Computed values

formula	symmetry	case	theory	remark	formation energy [eV]
GaCoRuSi	F-43m	neutral Ga_Si defect, 32-atom cell, chemical potentials of the pure elements	BLYP	doubtful: it includes the strain energy of another functional's geometry	-0.01
Ag2RuSc3	P4/mmm	neutral Vac_Sc defect (14-fold site), 24-atom cell, chemical potentials of the pure elements	hybrid DFT (HSE06)	doubtful: it includes the strain energy of another functional's geometry	1.86
Ga3CuPd4La2	P-4m2	neutral Vac_Pd defect (site 3 of 3), 30-atom cell, chemical potentials of the pure elements	DFT (r2SCAN)	-	1.52
In2PdRh3Y2	P3m1	neutral Y_In defect (next to 6 Rh), 32-atom cell, chemical potentials of the pure elements	PET-MAD-S 1.6 (machine-learned potential)	-	-0.44
InHf4Te8	R-3m	neutral Vac_In defect, 52-atom cell, chemical potentials of the pure elements	DFT (PBEsol)	-	-0.09
Sn3In12Mg	P4/mmm	neutral Mg_In defect (site 4 of 5), 32-atom cell, chemical potentials of the pure elements	BLYP	doubtful: it includes the strain energy of another functional's geometry	-0.49
Sn4PbS5	I4	neutral Vac_S defect (next to 1 Pb and 5 Sn), 30-atom cell, chemical potentials of the pure elements	DFT (PBEsol)	-	2.01
Al3Ni7	C2/m	neutral Al_Ni defect (site 2 of 4), nickel-rich, 30 atoms/cell	hybrid DFT (HSE06)	doubtful: it includes the strain energy of another functional's geometry	1.27
Zn2CdS3	R3m	neutral Vac_Zn defect (site 1 of 2), 24-atom cell, chemical potentials of the pure elements	MACE-MPA-0 (machine-learned potential)	-	3.40
hP16-WB3	-	neutral Vac_B defect, boron-rich, 48 atoms/cell	MACE-MPA-0 (machine-learned potential)	-	1.00
Na2HgBr4	Cmmm	neutral Br vacancy (4-fold site), 28-atom cell, from the pure elements	DFT (r2SCAN)	-	2.58
Au4MgBa2Ge3	P-4m2	neutral Au_Ge defect (4-fold site), 30-atom cell, chemical potentials of the pure elements	hybrid DFT (HSE06)	doubtful: it includes the strain energy of another functional's geometry	0.29